First-principles data

[r2SCAN+rVV10//rev-vdW-DF2] splitting of surface-bound SiH3N(C(CH3)(NCH(CH3)2))(CH(CH3)2) into surface-bound SiH3 and N,N'-diisopropylacetamidinate fragments on the Si-terminated (111) face of NiSi2, iPr-amd: N,N'-diisopropylacetamidinate (remark: the same calculation in rev-vdW-DF2 missed its lab check): activation energy from the adsorbed reactant = 0.26 eV, apparent activation barrier, referenced to the gas-phase reactant = -0.42 eV
[optB88-vdW//rev-vdW-DF2] surface reaction RuO3_ads → RuO2_ads + O_ads on single-crystal Ru(0001) (remark: the same calculation in rev-vdW-DF2 missed its lab check; the saddle has no imaginary mode on a rigid slab): activation energy from the adsorbed reactant = 0.34 eV, apparent activation barrier, referenced to the gas-phase reactant = -4.53 eV